Simulation summary

| formula | case | method | remark | result |
|---|---|---|---|---|
| O atom in an interstitial position near the boundary between orthorhombic Hf₀.₅Zr₀.₅O₂(100) and amorphous SiO₂ | 4.4 Å from interface 1 in a-SiO₂, bonded to 2 Si for q = 0 and to 2 Si for q = -2 | HSE | one site in one model; the defect moves or rebonds away from this site; this method missed its lab check | Fermi energy, from the orthorhombic Hf₀.₅Zr₀.₅O₂ VBM, at which charge states 0 and -1 are equally stable 3.03 eV; (0/-1) charge transition level relative to the o-Hf₀.₅Zr₀.₅O₂ CBM, measured downward 2.54 eV; thermodynamic transition level ε(0/-1) relative to the valence band maximum of amorphous SiO₂ 3.62 eV; (0/-1) charge transition level below the CBM of amorphous SiO₂ 3.85 eV |
| the reaction Rh(acac)(cod)* → Rh(cyclo[CCH2CH2CHCHCH2CH2CH])(acac)* + H* on Rh(211) precovered with 4.5 Si per nm² | 1.78 nm² cell, acac: acetylacetonate, cod: 1,5-cyclooctadiene | r²SCAN+rVV10//rev-vdW-DF2 | the same calculation in rev-vdW-DF2 missed its lab check on clean surfaces' barriers; the slab's lower magnetic state isn't used | E_a from the adsorbed reactant 0.64 eV; E_a,app (from the gas-phase reactant) -3.38 eV |